Compound	Space group	System	Functional	Remark	Result
Mn2CSb	P63/mmc	-	DFT (r2SCAN)	-	calculated density 7.381 g/cm³; average nearest-neighbor distance 2.255 Å; length of lattice vector a 3.145 Å; unit cell dimension c 12.80 Å; average nearest-neighbor distance at the 3-coordinate Mn site 2.034 Å
Sb2SSeTe	C2/m	-1% biaxial strain in the (100) plane	vdW-DF2	doubtful: so small a gap may close between the k-points	computed VBM–CBM gap 0.1 eV